1. Mo_Si at the (110) twin boundary of MnP-type NiSi, areal solute density 1/0.68 nm⁻²: DFT-PBEsol (remark: not checked against measurements) energy of the solute at its most stable segregation site minus that on a substitutional site in bulk NiSi -1.30 eV